PBEsol predicts that the band of the less bonded N-H stretch of hydrogen-bonded NH2 bonded to Hf and Si (one mode per cell) at the reacting site before the step N-HfCl3* + N2H4 → N-HfCl2(NHNH2)* + HCl (earlier: HfCl4 binds at N-H and loses Cl as HCl) on β-Si3N4(0001) with 6.0 NH2 and 6.0 NH per nm² (1.5 nm² cell) has a mean length of the bonds involved in the stretch of 1.029 angstrom.
rev-vdW-DF2 predicts that the band of the Si-O stretch of OH bonded to Si (mixed with the motion of the slab's own bonds; the lower in wavenumber of 2 such; one mode per cell) at the reacting site before the step O-HfI3* + H2O → O-HfI2(OH)* + HI (earlier: HfI4 binds at O-H and loses I as HI) on α-cristobalite SiO2(101) surface with 4.9 single silanol groups per nm² (1.6 nm² surface cell) has a mean length of the bonds involved in the stretch of 1.648 angstrom.